Zr4TeSSe6 [Pm] by r2SCAN+D3(BJ) => energy of mixing from Zr2SSe3 and Zr2TeSe3 in the Pmn21 structure 1.957 meV/atom